Simulation summary

Calculations on an O vacancy near the interface of orthorhombic HfO2(100) on amorphous SiO2 (3.0 Å into the amorphous SiO2 from interface 1, at a site bonded to 2 Si) with HSE06 (remark: one site in one model; a metastable level; this method missed its lab check) yield a (+2/+1) charge transition level above the VBM of orthorhombic HfO2 of 2.74 eV, a (+2/+1) transition level below the conduction band minimum of orthorhombic HfO2 of 3.29 eV, a (+2/+1) charge transition level above the a-SiO2 VBM of 3.25 eV, a trap level (+2/+1) below EC of a-SiO2 of 4.22 eV, a (+1/0) charge transition level above the VBM of orthorhombic HfO2 of 1.84 eV and a (+1/0) transition level below the conduction band minimum of orthorhombic HfO2 of 4.20 eV.